Simulation summary

compound	space group	functional	result
GaPO3S	P1, no. 1	r²SCAN	maximum phonon frequency 1151 cm^-1; zone-center wavenumber νLO of the highest longitudinal mode 1148 cm^-1; phonon band center 441 cm^-1; first-moment Debye temperature 847 K; largest phonon band gap 316 cm^-1; zero-point vibrational energy 82.1 meV atom⁻¹
silver magnesium fluoride (Ag3MgF6)	P21/c, no. 14	r²SCAN	maximum phonon frequency 513 cm^-1; zone-center wavenumber νLO of the highest longitudinal mode 513 cm^-1